PBE predicts that MgHgSeTe (space group Cm, No. 8) has a bulk elastic modulus of 38 GPa.
PBE predicts that VWGe2Si2 (space group Cmmm, No. 65) has a bulk elastic modulus of 175 GPa.
PET-OMAD-S (machine-learned potential) predicts that MgZn2Si3N6 (space group P31m) has a bulk elastic modulus of 173 GPa.
SevenNet-l3i5 (machine-learned potential) predicts that In3Al2GaZn3O12 (space group Cm, No. 8) has a bulk elastic modulus of 159 GPa.
PET-MAD-S 1.6 (machine-learned potential) predicts that ZrSnGeSi3N8 (space group R3m, No. 160) has a bulk elastic modulus of 232 GPa.
PET-OMat-S (machine-learned potential) gives BeZnTa6Ga2 (space group Amm2, No. 38) a bulk elastic modulus of 172 GPa.
PBE predicts that Na3S2O (space group P3, No. 143) (remark: doubtful: the cell is unstable against strain in DFT) has a bulk elastic modulus of 30 GPa.
PBEsol predicts that MoRu2Al (space group Fm-3m) has a bulk elastic modulus of 264 GPa.
GFN1-xTB (tight binding) gives Si2GeC (space group P-4m2) a bulk elastic modulus of 125 GPa.
SevenNet-l3i5+D3(BJ) (machine-learned potential) predicts that MgCdZnO3 (space group Cm, No. 8) has a bulk elastic modulus of 116 GPa.
PBE predicts that In2AsP (space group P3m1) has a bulk elastic modulus of 53 GPa.
SevenNet-l3i5 (machine-learned potential) gives LaYRh6B2 (space group P4/mmm, No. 123) a bulk elastic modulus of 173 GPa.
SevenNet-l3i5 (machine-learned potential) predicts that Fe2TeS3 (space group Pm, No. 6) has a bulk elastic modulus of 115 GPa.
MACE-MPA-0 (machine-learned potential) predicts that In4AlGaSb6 (space group Pm, No. 6) has a bulk elastic modulus of 44 GPa.
PBEsol predicts that Fe2PtNi (space group P4/mmm, No. 123) has a bulk elastic modulus of 217 GPa.
PBE+D3(BJ) predicts that SeS2 (space group C2) has a bulk elastic modulus of 18 GPa.
GFN1-xTB (tight binding) predicts that B6P5N (space group P31m, No. 157) has a bulk elastic modulus of 187 GPa.
SevenNet-l3i5 (machine-learned potential) gives Ga4AlAs3PSb (space group Cm) a bulk elastic modulus of 61 GPa.
PBE predicts that NaScPd2 (space group P4/mmm, No. 123) has a bulk elastic modulus of 50 GPa.
PBEsol gives ScIn3O6 (space group R3, No. 146) a bulk elastic modulus of 171 GPa.
rVV10 gives NbWSe3Te (space group P3m1) a bulk elastic modulus of 45 GPa.
PET-OMAD-S (machine-learned potential) gives Hg2AlIn3Se8 (space group C2, No. 5) a bulk elastic modulus of 30 GPa.
PBE predicts that ScGaAlN3 (space group P3m1, No. 156) has a bulk elastic modulus of 161 GPa.
PBE predicts that TaVB4 (space group Immm) has a bulk elastic modulus of 292 GPa.